| formula | symmetry | case | functional | result |
|---|---|---|---|---|
| CdGeO3 ilmenite | R-3 | - | the RPA on formation and cohesion (on r2SCAN's orbitals) | RPA cohesive energy 4.12 eV atom⁻¹; RPA energy of formation ΔEf -1.67 eV atom⁻¹ |
| Al2Nb3 | P4/mbm | (310) facet | r²SCAN | work function 4.17 eV |